{"compound": "ordered Ga₂Se₀.₅Te₂.₅", "space_group": "R3̄m, #166", "method": "rev-vdW-DF2", "average DOS within approximately ±0.2 eV of the Fermi level [states/eV per atom]": 0.412}
{"compound": "O₆Si₂Sn", "space_group": "C222, #21", "method": "r2SCAN", "conduction-band effective mass [m0]": 0.63}